First-principles data

Task: estimate the r2SCAN result for Ti3Cu3NbTa in P4mm.
Answer: calculated band gap 0.00 eV

Q: What does HSE06 give for Al2NiY in Cmcm?
A: The calculated band gap is 0.00 eV.

Task: estimate the HSE06 result for Sn5Pb4Si in R3m.
Answer: calculated band gap 0.00 eV

Task: estimate the TASK result for Pd3Pt4Si in I4/mmm (sheared by +3.38% between the [110] and [001] axes).
Answer: calculated band gap 0.00 eV